Computed values

| Compound | Symmetry | Method | Remark | Mixing enthalpy with respect to Cm In₄Ga₂P₃Sb₃ and Cm In₄Ga₂P₃As₃ [meV/atom] |
|---|---|---|---|---|
| In4Ga2P3Sb2As | Cm | PBE+rVV10L | doubtful: it includes the strain energy of another functional's geometry | 8.380 |